{"formula": "CaPdBi", "sg": "Pnma", "xc": "r2SCAN+SOC", "calculated energy gap [eV]": 0.00}
{"formula": "Ba3CaTe3Se", "sg": "Amm2", "xc": "HSE06", "calculated energy gap [eV]": 2.31}
{"formula": "AgCu3", "sg": "P4/mmm", "case": "(110) face, 11.4 Å thick film", "xc": "HSE03", "calculated energy gap [eV]": 0.00}
{"formula": "InGaS2", "sg": "C2/c", "xc": "HSE06", "calculated energy gap [eV]": 1.19}